DFT results

bare TiN(100), F atom (in FS; bonded to S) of reacted SF4 (split into FS (on Ti) and 3 × F (on Ti)), coverage 0.86 per nm² by r2SCAN+rVV10 (remark: other products may be lower) -> F–S bond length 1.66 Å, vertical distance above the highest heavy atom of the adsorbate-free surface 3.0 Å
amorphous mixed oxide of indium, gallium and zinc in the atomic proportions 3:2:1, O atom (bonded to 1 In and 2 Zn at 1.89 to 2.00 Å), defect-free, melt-quenched sample 8 by LAK on r2SCAN geometries (remark: such values missed their lab check; a learned potential made the glass; the sign means little, as η is near 1) -> ¹⁷O quadrupolar coupling constant C_Q 4.01 MHz
cubic Y2O3 (Ia-3), Si on Y's site next to Si on Y's site, charge +2, C1 symmetry, local vibrational mode: the 8th highest of 8 by r2SCAN (remark: its lab check passed, but had no case like this) -> harmonic isotope shift for ²⁸Si → ³⁰Si at both Si atoms of the defect -4.7 cm⁻¹
amorphous mixed oxide of indium, gallium and zinc in the atomic proportions 5:1:3, Zn atom (bonded to 3 O and 1 H; to 4 O without the defect; 1.72 Å from the defect) at an O vacancy holding one H (charge -1; as H on metal; the missing O was bonded to 2 In and 2 Zn; nearest metals In at 1.7 Å, In at 2.0 Å, Zn at 2.3 Å, Zn at 2.9 Å and Ga at 3.6 Å) by r2SCAN (remark: such values missed their lab check; a learned potential made the glass; it may ionize in a larger cell; metals trap two of the electrons, and in HSE06 such forms are almost never as stable as charge +1) -> ⁶⁷Zn NMR quadrupolar coupling parameter C_Q -35.8 MHz, asymmetry η$_Q$ of the quadrupole coupling tensor 0.24
InAlP$_2$ (P-4m2) with 1.56% Te substitution for P (3.4×10²⁰ cm⁻³), ordered alloy, neutral dopants in a periodic supercell, undoped r2SCAN lattice parameters, without SOC by LAK on r2SCAN geometries (remark: not checked against measurements) -> energy shift on doping of the lowest component of the split conduction band minimum -0.090 eV, spectral weight carried by the lowest level arising from the conduction-band-edge splitting 46 %, dopant-induced shift of the second-lowest CBM sublevel 0.008 eV, fraction of conduction-band-edge spectral weight in the second lowest of the split levels 50 %
SnS-type PbSnSeTe monolayer with Sn and Se on top and Pb and Te on the bottom, fixed-lattice homogeneous switching, at the TS by r2SCAN+rVV10 (remark: not checked against measurements) -> r(Pb–Se) at the 5-coordinate Pb site 2.77 Å, minimum Pb–Te distance for 5-fold coordinated Pb 3.18 Å, longest Pb-Te distance for 5-coordinate Pb 3.25 Å, minimum Sn–Se distance for 5-fold coordinated Sn 2.91 Å, longest Sn-Se distance for 5-coordinate Sn 3.54 Å, r(Sn–Te) at the 5-coordinate Sn site 2.92 Å
aqueous reaction with reactants H$_2$O and Si(OH)$_3$(SiF$_3$) and products SiHF$_3$ and Si(OH)$_4$, un-ionized molecules at 1 M in pure water, without explicit solvation by r2SCAN-D4/SMD//B3LYP-D4 (remark: checked against only a few measurements) -> G(products) − G(reactants) at 25 °C -134.2 kJ mol⁻¹
one Y atom on free-standing pristine monolayer 1H-MoTe2 by RPBE on r2SCAN+rVV10 geometries (remark: the same calculation in r2SCAN+rVV10 missed its lab check; at its deepest site the atom has taken the place of one Mo, which it pushed off) -> −ΔE$_{ads}$ at the most stable site, relative to the free atom 2.20 eV
sphalerite-type Al$_{0.75}$Sc$_{0.25}$N with P on 2.08% of the anion positions, fully relaxed Al$_{36}$Sc$_{12}$PN$_{47}$ supercell, one special quasi-random structure by r2SCAN+rVV10 (remark: not checked against measurements) -> unit-cell edge length a 4.511 Å
LaAlO$_3$ with an amorphous structure, reaction Al-O + H2 → Al-H + H-O of one molecule with one Al-O bond, single site picked for low TS energy, d(Al–O) = 1.78 Å, attacked Al coordination 4 O, leaving O coordination 3 Al + 1 La, angles to the bond at that O = 91°, 92°, 175° by transition-state theory on r2SCAN+rVV10 (remark: not checked against measurements; a learned potential made the glass; the attacked bond doesn't fully break; no tunnelling or back reaction) -> log10 of the frequency factor in s⁻¹ at 25 °C, zero-point term included 12.2, log10 of the frequency factor in s⁻¹ at 400 °C, zero-point term included 12.0, log10 of the frequency factor in s⁻¹ at 900 °C, zero-point term included 11.8
reaction Ru(PhEt)(chd)* → Ru(cyclo[C(CH2CH2)CHCHCHCHCH])(chd)* + H* on Ru(10-15), PhEt: ethylbenzene, chd: 1,3-cyclohexadiene by harmonic transition-state theory on rev-vdW-DF2 (remark: this method missed its lab check on barriers; a bond is so stretched that an adsorbate may be little more than its pieces; an adsorbate's ring lies on the surface, and has nearly left its metal) -> log10 of the rate constant of the forward reaction in s⁻¹ at 200 °C 8.1, log10 of the rate constant of the forward reaction in s⁻¹ at 300 °C 8.9, log10 of the rate constant of the forward reaction in s⁻¹ at 400 °C 9.4
monoclinic Al$_7$BN$_8$ (Cm), W$_{B}$, alloy with ordered site occupancies by r2SCAN -> Bader charge on W for defect charge state q = +3 2.58 e, Bader charge on W for defect charge state q = +2 2.30 e, Bader charge on W for defect charge state q = +1 1.98 e, Bader charge on W for defect charge state q = -1 1.15 e
cubic perovskite strontium titanate, Mn$_{Sr}$ by HSE06 (remark: less sure for a partly filled d or f shell; the host's gap is unsure; this method missed its lab check) -> double donor level (+2/+1) above E$_v$ 1.00 eV, double donor level (+2/+1) below E$_c$ 2.33 eV, donor level (+1/0) above E$_v$ 1.83 eV, donor level (+1/0) below E$_c$ 1.50 eV
gallium arsenide, B$_{Ga}$-V$_{Ga}$ complex, charge 0, spin 3/2, about Cs symmetry, nucleus: As with 4 Ga at 2.45 to 2.47 Å, 7.27 Å from the atom with the most spin, mean of 2 alike by PBEsol on HSE06 geometries (remark: the ground state is unsure; not a gapped ground state in this method; the isotropic part lacks core polarization; in a test radical the isotropic part was over 25% off the all-electron value) -> isotropic hyperfine coupling to arsenic-75 11.3 MHz, ⁷⁵As anisotropic HFCC (A∥ − A$_{iso}$)/2 5.09 MHz
(101) surface of α-cristobalite SiO$_2$ with 4.9 Q³ silanols/nm², band of the rock of CH3 bonded to N (mixed with the antisymmetric deformation of CH3 bonded to N; Si-N stretch of N bonded to two C and Si; the highest in wavenumber of 4 such; one mode per cell) at the reacting site after the step O-H* + SiMe2(NMe2)2 → O-SiMe(NMe2)2* + CH4, 1.6 nm² surface cell by r2SCAN+rVV10 (remark: the product may have lower forms) -> band composition (share of the assigned motion) 48 %
yttrium-doped ZrO$_2$, monoclinic P21/c polymorph, 12.5% cation-site substitution, 3.12% of O sites vacant as compensation, ε$_{xx}$ = ε$_{yy}$ = +2% referred to the polar phase's (111) plane, this phase's own lowest-energy orientation, one SQS realization, Zr$_{28}$Y$_4$O$_{62}$ by HSE06 on r2SCAN+rVV10 geometries (remark: not checked against measurements) -> computed electronic band gap (counting any defect levels) 5.09 eV
*SiH$_3$N(CH$_3$)$_2$ decomposition to *N(CH$_3$)$_2$ + *SiH$_3$ over the Si-terminated (111) facet of CoSi$_2$ already covered by 5.4 Co adatoms per nm², supercell area of 1.12 nm² by rev-vdW-DF2 (remark: this method missed its lab check on clean surfaces' barriers) -> apparent activation energy relative to the gas-phase reactant -1.58 eV
amorphous mixed oxide of indium, gallium and zinc in the atomic proportions 2:3:1, Ga atom (neighbours O at 1.83, 1.84 and 1.90 Å; nearest metal Zn at 2.91 Å; 1.83 Å from the defect) with the most spin in its sphere at an O vacancy (charge +1; the missing O was bonded to 1 In and 2 Ga; nearest metals Ga at 1.8 Å, In at 2.0 Å, Ga at 2.2 Å, Zn at 3.0 Å and In at 3.2 Å) by HSE06 on r2SCAN geometries (remark: not checked against measurements; a learned potential made the glass; this method's Ga and In couplings were 30 to 70% too small in two measured radicals; the isotropic part lacks core polarization; this form is never the stable one in HSE06) -> isotropic hyperfine parameter for ⁶⁹Ga 1282 MHz, principal ⁶⁹Ga hyperfine coupling constant of smallest magnitude 1213 MHz, ⁶⁹Ga HFC tensor principal value of intermediate magnitude 1218 MHz, principal ⁶⁹Ga hyperfine coupling constant of largest magnitude 1414 MHz
CaO (100) surface, no adsorbates, reaction Ca* + 2 HCOOH(g) → Ca vacancy holding 2 H + Ca(HCOO)2(g) at a top Ca atom (originally bonded to 5 O), 1.37 nm² supercell by ωB97M-V//r2SCAN+rVV10 (remark: r2SCAN+rVV10 missed its lab check on which materials etch) -> overall reaction energy per atom removed -0.13 eV
CH$_3$CHOH adsorbed on Rh(111) already carrying 9.9 F adatoms per square nanometre, supercell area of 1.01 nm² by r2SCAN+rVV10//rev-vdW-DF2 (remark: the same calculation in rev-vdW-DF2 missed its lab check on clean surfaces; includes a transfer of charge that depends on the cell, and is probably overstated; the slab's lower magnetic state isn't used; it binds differently on the clean surface) -> change in adsorption energy relative to the clean surface (positive = weaker binding) -1.08 eV
bare (100) face of MgO, surface Mg atom (bonded to 5 O, and to Al of the adsorbate; 0.1 Å below the adsorbate-free surface's top heavy atom; one of 2 alike) beside the adsorbed product of the step AlMe3 → AlMe2* + Me*, surface coverage 0.71 nm⁻² by r2SCAN+rVV10 (remark: the product may have lower forms) -> d$_{min}$(Mg–O) 1.99 Å, max. Mg-O bond distance 2.24 Å, distance from surface Mg to the bonded Al atom of the adsorbate 2.50 Å
monoclinic hafnium oxide (P2$_1$/c), N$_{O}$-S$_{O}$ complex, charge 0, spin 1/2, on the O site with 4 Hf at a mean 2.20 Å and the O site with 3 Hf at a mean 2.08 Å, about C1 symmetry, nucleus: Hf with 6 O at 2.04 to 2.27 Å and 1 S at 2.43 Å, 4.15 Å from the atom with the most spin by PBEsol on HSE06 geometries (remark: this charge is never the stable one) -> spin density integrated over the atom's Voronoi cell 0.013 electrons
Pt2Si (I4/mmm), free-standing 1.43 nm thick (112) film, 7 atomic layers by PBEsol on rescaled r2SCAN geometries -> Fermi-level DOS per atom 0.318 states/(eV atom)
amorphous In-Zn oxide (In:Zn = 2:1), In atom (with a share of the trapped electrons; neighbours O at 2.08, 2.15, 2.19 and 2.35 Å; nearest metal In at 2.93 Å; 2.26 Å from the defect) at interstitial H (charge -1; as a hydroxyl; nearest metals Zn at 2.2 Å, In at 2.3 Å, In at 2.4 Å, In at 2.6 Å and Zn at 2.7 Å) by HSE06 ΔSCF on r2SCAN geometries (remark: not checked against measurements; a learned potential made the glass; it may ionize in a larger cell; metals trap two of the electrons, and in HSE06 such forms are almost never as stable as charge +1; includes a lasting rearrangement of the glass; without the cell's charged background, about 0.2 eV higher per unit of positive charge) -> In 3d binding energy relative to the average for indium in the defect-free film -0.75 eV
*MoO$_2$I$_2$ → *MoO$_2$I + *I on Mo(321) predosed with aluminum to 5.4 atoms nm⁻², supercell area of 1.11 nm² by optB88-vdW//rev-vdW-DF2 (remark: the same calculation in rev-vdW-DF2 missed its lab check on clean surfaces' barriers; it may split as it lands) -> E$_{TS}$ − E$_{IS}$, with the adsorbed reactant as initial state 0.28 eV
tetragonal ditantalum silicide (I4/mcm), freestanding [100]-oriented nanowire, 0.83 nm in diameter,, longitudinal transport at 300 K, one 21-atom Ta$_{14}$Si$_7$ unit per period by RPBE on rescaled r2SCAN geometries (remark: not checked against measurements; functionals differ widely on its moments) -> ballistic conductance G with a rigid -0.2 eV shift of the Fermi level 1.36 G₀, ballistic conductance G with a rigid -0.1 eV shift of the Fermi level 1.63 G₀, ballistic conductance G with a rigid +0.1 eV shift of the Fermi level 1.64 G₀, ballistic conductance G with a rigid +0.2 eV shift of the Fermi level 1.76 G₀
hexagonal zinc oxide (P6$_3$mc), wurtzite phase, tensile loading in the [2-1-10] direction under 4 GPa constant confining pressure, remaining stresses relaxed, stress and strain measured from the hydrostatically compressed state by r2SCAN -> d$_{min}$(Zn–O) at peak stress (neighbor pairs of the unstrained lattice) 1.99 Å, largest separation of initially neighbouring zinc and oxygen atoms at the highest stress reached 1.99 Å
a 2-atom Ru cluster on Si(111), with one CH3 on each top Si atom, lowest flat-lying form by r2SCAN+rVV10 (remark: an atom lies within the surface; the lowest form lies wholly beneath the top layer; the flat form isn't level) -> d$_{min}$(Ru-Ru) in the cluster 2.84 Å, nearest-neighbour distance to surface Si 2.37 Å, cluster net spin magnetic moment from Hirshfeld analysis 0.0 μ_B, cluster/support interaction energy with the isolated cluster kept at its adsorbed geometry (positive for attraction) 8.87 eV
short-circuited TaN(111)/Hf$_{0.5}$Zr$_{0.5}$O$_2$(001)/TaN(111) capacitor with a polar Pca2_1 film and Ta-terminated electrodes, t = 8 cation layers, ordered alloy, B1 TaN strain-matched to the film, abrupt monodomain model, P = 0 for cubic fluorite, 1/2 excess O per outermost cation at the top interface, P pointing from bottom to top by r2SCAN+rVV10 (remark: not checked against measurements; an electrode reconstructed) -> out-of-plane polarization at the film center normalized to the bulk value 101 %
the reaction EtCpH* → (EtCp)* + H* on Si-terminated NiSi2(111) precovered with 13.0 Si per nm², 1.15 nm² cell, EtCpH: 1-ethylcyclopentadiene by r2SCAN+rVV10//rev-vdW-DF2 (remark: not checked against measurements; the surface itself rearranges; the layer rearranges into a higher form than its reference, and a lower one may exist) -> reaction energy with each species adsorbed separately 0.14 eV
B diffusion from a deeper to a shallower site at Si/Ti-terminated TiSi(210), axes b < c < a, 1.0 B atoms/nm², from its most stable site up to 2.15 Å deep to that on the surface by BEEF-vdW + harmonic transition-state theory on rescaled rev-vdW-DF2 geometries and vibrations (remark: not checked against measurements; run without spin, though it may be magnetic; a host atom moved far off its site; the saddle leads to a state with a displaced host atom) -> log₁₀[k(200 °C)/s⁻¹] -9.2, log₁₀[k(300 °C)/s⁻¹] -5.3, log₁₀[k(400 °C)/s⁻¹] -2.6
sapphire (alumina), Ca$_{Al}$-Hf$_{Al}$ complex, charge +1, spin 1/2, about C1 symmetry, nucleus: Al with 6 O at 1.80 to 2.01 Å, 1.97 Å from the atom with the most spin by HSE06 -> quadrupole coupling constant C$_Q$(²⁷Al) 4.71 MHz, asymmetry of the EFG tensor 0.43, spin density integrated over the atom's Voronoi cell -0.007 electrons, N$_s$↑ − N$_s$↓ in the atom's PAW sphere -0.002 electrons, p contribution to the site's PAW-sphere spin magnetisation -0.003 electrons, d-orbital spin population in the atom's PAW sphere -0.002 electrons